[GGA-PBEsol] (101) surface of α-cristobalite SiO2 with 4.9 Q³ silanols/nm², band of the antisymmetric deformation of CH3 bonded to Si (6 modes per cell) at the reacting site before the step O-SiMe3* + ZrCl4 → O-ZrCl3* + SiMe3Cl (earlier: SiMe3(NMe2) binds at O-H and loses NMe2 as HNMe2), cell area 1.6 nm² (remark: such values missed their lab check in r2SCAN+rVV10): mean harmonic wavenumber weighted by IR intensity = 1388 cm⁻¹